Simulation summary

## fourfold-coordinated vacancy adjacent to two Sn dopants in polar HfO2 at Δμ(O) = −3 eV
r2SCAN (Freysoldt) results
thermal ionisation energy of the first trapped electron: 2.54 eV
optical ionization energy of the first trapped electron: 3.94 eV
U_eff: -0.373 eV
binding energy: 0.691 eV